Compound & Symmetry & Case & Theory & Result & observed \\
\hline
CoLaSrO$_4$ & I4mm & - & r2SCAN+U & mass density 6.53 g/cc & - \\
NaGeSbTe$_3$ & P3m1 & - & r2SCAN+rVV10 & mass density 5.61 g/cc; decomposition energy (negative if stable) 24 meV per atom; atomization energy per atom 2.94 eV atom⁻¹ & Ge0.5Na0.5Sb0.5Te1.5 (alloy, cubic, Fm-3m): density 5.64 g/cm³ (X-ray density, metastable, quenched) \\
LaB2C & R-3m & - & r2SCAN meta-GGA & mass density 5.52 g/cc; decomposition energy (negative if stable) 22 meV per atom; atomization energy per atom 6.50 eV atom⁻¹; density of states at the Fermi level 0.30 per eV per atom & - \\
OsFe$_3$Ta$_4$ & Pmmm & spin-unpolarized & r2SCAN meta-GGA & mass density 15.47 g/cc; atomization energy per atom 6.70 eV atom⁻¹; density of states at the Fermi level 1.295 per eV per atom & - \\
YInP$_2$O$_8$ & I$\bar{4}$m2 & - & r2SCAN meta-GGA & mass density 4.73 g/cc; decomposition energy (negative if stable) 28 meV per atom; atomization energy per atom 5.75 eV atom⁻¹ & - \\
NbTi$_2$Si & P4$_2$/n & - & DFT (PBEsol) & mass density 5.60 g/cc; decomposition energy (negative if stable) 38 meV per atom; density of states at the Fermi level 0.94 per eV per atom & - \\
Ga$_4$Sc$_3$Li & I4/mmm & - & r2SCAN meta-GGA & mass density 4.87 g/cc; decomposition energy (negative if stable) 51 meV per atom; atomization energy per atom 3.68 eV atom⁻¹; density of states at the Fermi level 0.52 per eV per atom & - \\
ordered SiTe$_{0.75}$Se$_{0.25}$ & P2/c & - & r2SCAN+rVV10 & mass density 5.01 g/cc; decomposition energy (negative if stable) 384 meV per atom; atomization energy per atom 3.46 eV atom⁻¹; density of states at the Fermi level 0.05 per eV per atom & - \\
Nb$_2$Se$_2$S & P2$_1$/m & - & r2SCAN meta-GGA & mass density 6.24 g/cc; decomposition energy (negative if stable) 50 meV per atom; atomization energy per atom 5.27 eV atom⁻¹; density of states at the Fermi level 0.46 per eV per atom & - \\
NiLaSb & P6$_3$/mmc & - & DFT-LDA & mass density 7.91 g/cc; decomposition energy (negative if stable) -29 meV per atom; density of states at the Fermi level 0.36 per eV per atom & - \\
Ge2Te3 & C2/m & - & r2SCAN+rVV10 & mass density 4.97 g/cc; decomposition energy (negative if stable) 54 meV per atom; atomization energy per atom 3.13 eV atom⁻¹ & - \\
Cu$_2$Ca$_2$O$_5$ & Pna2$_1$ & - & r2SCAN+U+rVV10 & mass density 4.22 g/cc; decomposition energy (negative if stable) 25 meV per atom & - \\
Y4Si3 & I-43d & - & r2SCAN meta-GGA & mass density 4.30 g/cc; decomposition energy (negative if stable) 6 meV per atom; atomization energy per atom 5.18 eV atom⁻¹; density of states at the Fermi level 0.07 per eV per atom & - \\
cesium hydrogen monofluorophosphate & P$\bar{1}$ & - & r2SCAN meta-GGA & mass density 3.38 g/cc; decomposition energy (negative if stable) -6 meV per atom; atomization energy per atom 4.55 eV atom⁻¹ & - \\
Ni$_2$Hf$_2$Si$_3$ & Cmcm & - & r2SCAN meta-GGA & mass density 9.26 g/cc; decomposition energy (negative if stable) 52 meV per atom; atomization energy per atom 5.91 eV atom⁻¹; density of states at the Fermi level 0.36 per eV per atom & - \\
AgAlSnTe4 & I-4 & - & r2SCAN meta-GGA & mass density 5.34 g/cc; decomposition energy (negative if stable) -4 meV per atom; atomization energy per atom 3.02 eV atom⁻¹ & - \\